formula, space group, theory, calculated smallest direct gap [eV]
NaMgAs, P4/nmm, GW (G₀W₀@PBE), 1.602